First-principles data

We ran DFT-r2SCAN on cesium hydride (CsH) in I41/amd and found that its density ρ is 3.48 g/cc, its E_hull (compound itself excluded from the hull) is 111 meV atom⁻¹ and its cohesive energy (E_coh) is 1.66 eV per atom. Measurements on CsH (Fm-3m) find a cohesive energy of 82.7 kcal/mol (298 K). Measurements on CsH (rock salt, Fm-3m) find a density of 3.41 g/cm³ (X-ray density). When Eu2SrCl6 in P-3 is calculated with DFT-r2SCAN, the density ρ is 4.31 g/cc, the E_hull (compound itself excluded from the hull) is 24 meV atom⁻¹ and the cohesive energy (E_coh) is 4.31 eV per atom.